DFT results

According to r2SCAN+rVV10 with HSE06 band edges, substitutional vanadium on the Sn site in Ag2SnTeSe2 (No. 36) has a unpaired electrons (charge 0) of 1 and a unpaired electrons (charge -1) of 2.

At the r2SCAN+rVV10 level, a Bi4In2S9(0001) slab (No. 165) (outermost layer Bi, subsurface 3 S and In) shows a tensile surface stress averaged over directions of 0.8 N/m.

At the r2SCAN+rVV10 level, PTeSe3 (No. 14) shows an exfoliation energy of 17.4 meV/Å², an exfoliation energy of 93 meV/atom and a layer ionisation energy of 5.29 eV.

According to DFT-r2SCAN, a neutral Y monovacancy in Y3ZnN (No. 62) (8d site (0.24, 0.04, 0.74), Y-rich conditions) has a defect formation energy of 2.7 eV.

According to DFT-HSE06, a Pt monovacancy in rubidium tetracyanoplatinate (Rb2Pt(CN)4) (No. 74) has a transition level above valence band (+2/+1) of 1.49 eV, a transition level below conduction band (+2/+1) of 1.99 eV, a transition level above valence band (+1/0) of 2.22 eV and a transition level below conduction band (+1/0) of 1.26 eV.

According to DFT-r2SCAN, an YPdSn(001) slab (No. 62) (outermost layer PdSn, subsurface Y) has a tensile surface stress averaged over directions of 1.5 N/m.

At the r2SCAN with HSE06 band edges level, Si on Al's site in GaAl2P3 (Cc) (site 4a at 0.5 0.08 0.5, in the growth that favours it most) shows a formation energy with Fermi level in mid gap of -0.04 eV.

At the r2SCAN+rVV10 level, the (101) surface of copper aluminum diselenide (CuAlSe2) (No. 84) (outermost layer Se, subsurface AlSe, from the bulk band edges) shows an ionization potential of 5.9 eV.

At the r2SCAN+rVV10 level, a La3GaO(110) slab (No. 221) (outermost layer a half-occupied layer of La, subsurface LaGaO) shows a tensile surface stress averaged over directions of 2.3 N/m.

At the DFT-r2SCAN level, a SrPdAgGe2(001) slab (No. 119) (outermost layer a half-occupied layer of Sr, subsurface Ge) shows a work function of 2.4 eV.

At the DFT-r2SCAN level, a VPd6In(001) slab (No. 123) (outermost layer 2 Pd, subsurface VPd) shows a work function of 4.7 eV.

According to r2SCAN with HSE06 band edges, N on P's site in wurtzite BP (P63mc) (in the growth that favours it most) has a formation energy with Fermi level at valence band top (charge 0) of 3.23 eV and a formation energy with Fermi level at valence band top (charge -1) of 5.53 eV.

At the DFT-HSE06 level, a random alloy of (Ga0.9375Y0.0625)2O3 (No. 12) shows a calculated band gap of 4.2 eV.

At the DFT-r2SCAN level, a V3B4(011) slab (No. 71) (outermost layer a half-occupied layer of V, subsurface V and B) shows an outer atoms move out from slab middle (V) of -0.20 Å.

According to r2SCAN+rVV10 with HSE06 band edges, substitutional Sb on the Se site in TeSe5 (No. 5) (Wyckoff site 2b, x = 0, y = 0.95, z = 0.5, growth conditions minimizing the defect formation energy) has a formation energy with Fermi level in mid gap of 0.70 eV.

At the DFT-r2SCAN level, a cubic boron arsenide(110) slab (outermost layer BAs, subsurface BAs) shows a surface energy of 1.6 J/m².

At the DFT-r2SCAN level, a SrTe3O8(211) slab (No. 84) (outermost layer a half-occupied layer of O, subsurface Te (out of TeO), O (out of TeO), a half-occupied layer of O and SrO, from the bulk band edges) shows an ionization potential of 6.1 eV.

According to DFT-HSE06, substitutional Sr on the Zr site adjacent to an O monovacancy in monoclinic zirconia (No. 14) (remark: at or just beyond a band edge in HSE06) has a transition level above valence band (-2/-3) of 5.25 eV and a transition level below conduction band (-2/-3) of -0.05 eV.

According to r2SCAN+U, the (0001) surface of Al4V2O9 (P-3c1) (ending in V over 3 O, from the bulk band edges) has an electron affinity of 3.0 eV.

According to r2SCAN+rVV10 with HSE06 band edges, the As self-interstitial in ordered In0.5Al0.5As (No. 160) has a unpaired electrons (charge +1) of 0.00, a unpaired electrons (charge 0) of 1 and a unpaired electrons (charge -1) of 0.00.

According to r2SCAN with HSE06 band edges, substitutional La on the Sr site in Sr4Ta2O9 (No. 176) (Wyckoff site 2b, x = 0, y = 0, z = 0, growth conditions minimizing the defect formation energy) has a formation energy with Fermi level in mid gap of -1.20 eV.

According to DFT-HSE06, an α-cristobalite silica(100) slab (outermost layer O, subsurface Si, from the bulk band edges) has an electron affinity of 2.8 eV. As measured, SiO2 (amorphous) has an electron affinity of 0.9 eV (300 K, approximate).

According to r2SCAN with HSE06 band edges, Ga on the Si site in feldspar-type SrGa2Si2O8 (Wyckoff site 8f, x = 0.14, y = 0.42, z = 0.9) (remark: From another starting structure this defect rearranged the whole cell, so a lower form exists, its energies are upper limits, and its levels may be wrong) has a zero phonon line (electron capture at charge 0) of 3.89 eV, a relaxation energy (electron capture at charge 0) of 1.41 eV, a mean phonon energy (electron capture at charge 0) of 53 meV, a lower bound on the Huang Rhys factor (electron capture at charge 0) of 26.4, a classical barrier to nonradiative capture (electron capture at charge 0) of 1.09 eV and an emission peak if radiative (electron capture at charge 0) of 2.48 eV.

According to DFT-r2SCAN, a β-quartz-type aluminum phosphate(10-12) slab (outermost layer O, subsurface O) has a surface energy of 1.2 J/m².

At the r2SCAN+rVV10 with HSE06 band edges level, substitutional N on the Te site in sulvanite Cu3NbTe4 (Δμ at the growth limit of lowest defect ΔHf) shows a formation energy with Fermi level at valence band top (charge 0) of 2.95 eV and a formation energy with Fermi level at valence band top (charge -1) of 3.04 eV.

At the DFT-HSE06 level, substitutional Ti on the Si site in hafnon (hafnium silicate) shows a transition level above valence band (+2/0) of 0.08 eV, a transition level below conduction band (+2/0) of 7.16 eV, a transition level above valence band (0/-1) of 5.45 eV, a transition level below conduction band (0/-1) of 1.78 eV, a transition level above valence band (-1/-2) of 6.95 eV and a transition level below conduction band (-1/-2) of 0.29 eV.

According to DFT-r2SCAN, a random alloy of Cu2CdSnSeS3 (No. 121) has an energy of formation of -0.5 eV per atom.

According to DFT-HSE06, the (100) surface of Bi(HSeO3)(SeO3) (Cmc21) (ending in 2 O over BiHSe2O2, from the bulk band edges) has an ionization potential of 6.9 eV.

At the DFT-r2SCAN level, the (100) surface of Sc2VO4(AsO4) (I-4m2) (ending in 2 O over Sc2VO4As, from the bulk band edges) shows an ionization potential of 8.2 eV.

According to DFT-r2SCAN, a Cu12Sb3AsS16(011) slab (No. 38) (outermost layer Cu6SbAs, subsurface 2 S) has a work function of 4.2 eV.

According to DFT-r2SCAN, a Sc3ZrCu4(110) slab (No. 123) (outermost layer Sc3ZrCu4, subsurface Sc3ZrCu4) has an outer atoms move out from slab middle (Sc) of 0.09 Å, an outer atoms move out from slab middle (Zr) of -0.08 Å and an outer atoms move out from slab middle (Cu) of -0.26 Å.

At the DFT-r2SCAN level, the (011) surface of Nb6Sn5 (Immm) (ending in 2 Sn over 2 Nb) shows a work function of 4.6 eV.